{"formula": "Dy2O3", "sg": "P-3m1", "case": "O vacancy, site 1a at 0 0 0", "xc": "DD-RSH-CAM", "remark": "further charges may be stable; 4f levels left out", "(2+/0) level relative to the valence band maximum [eV]": 5.24, "(2+/0) level's depth below the conduction band minimum [eV]": 1.71}